| compound | case | method | spin population summed over all Hf atoms [electrons] | spin population summed over all O atoms [electrons] |
|---|---|---|---|---|
| monoclinic hafnia | Hf self-interstitial (Hf_i), charge state -1, total spin 1/2, approximate point group C1 | DD-PBE0 on HSE06 geometries | 0.70 | 0.30 |